First-principles data

DFT (r2SCAN) predicts that a tetragonal Y2BiO(110) slab in No. 129 has a surface energy of 0.85 J/m².
DFT-PBEsol gives a rhombohedral NiZnAl4(0001) slab in No. 166 (without spin polarization) a surface energy of 1.16 J/m².